r²SCAN+U gives monoclinic Co2 F7 K3 (space group C2) a Néel temperature T_N of 84 K, a magnetic transition temperature from mean-field theory (MFT) of 159 K, an asymptotic Curie temperature of -168 K, a spin-wave bandwidth of 27 meV and a fastest spin-wave speed of 11 km s⁻¹.